1. LaScSe3 (space group Pnma, orthorhombic): the study of doping limits (r²SCAN+rVV10, against HSE06's band edges) Fermi-level limit for hole doping, measured upward from the top of the valence band -0.30 eV, E_C − E_F at the n-type doping limit 0.01 eV
2. K3InSb2 (space group P2_1/c, monoclinic): the study of doping limits (r²SCAN+rVV10, against HSE06's band edges) Fermi-level limit for hole doping, measured upward from the top of the valence band -0.08 eV, E_C − E_F at the n-type doping limit -0.14 eV
3. K2HgGeS4 (space group I-42m, tetragonal): the study of doping limits (r²SCAN, against HSE06's band edges) Fermi-level limit for hole doping, measured upward from the top of the valence band 0.70 eV, E_C − E_F at the n-type doping limit 1.43 eV, larger of the n-type and p-type doping limits 1.43 eV
4. ordered Ge0.1Si0.9 (space group I-4, tetragonal): the study of doping limits (r²SCAN, against HSE06's band edges) Fermi-level limit for hole doping, measured upward from the top of the valence band -1.41 eV, E_C − E_F at the n-type doping limit -1.21 eV
5. PtSiS (space group Pbca, orthorhombic): the study of doping limits (r²SCAN+rVV10, against HSE06's band edges) Fermi-level limit for hole doping, measured upward from the top of the valence band -0.51 eV, E_C − E_F at the n-type doping limit -0.64 eV, larger of the n-type and p-type doping limits -0.51 eV
6. ordered Ge0.125Si0.875 (space group P-43m, cubic): the study of doping limits (r²SCAN+rVV10, against HSE06's band edges) Fermi-level limit for hole doping, measured upward from the top of the valence band -1.44 eV, E_C − E_F at the n-type doping limit -1.33 eV
7. In4ZrSe6 (space group P-3m1, trigonal): the study of doping limits (r²SCAN+rVV10, against HSE06's band edges) Fermi-level limit for hole doping, measured upward from the top of the valence band 0.09 eV, E_C − E_F at the n-type doping limit -0.47 eV
8. PrCuO2 (space group R-3m, rhombohedral): the study of doping limits (r²SCAN, against HSE06's band edges) Fermi-level limit for hole doping, measured upward from the top of the valence band 0.38 eV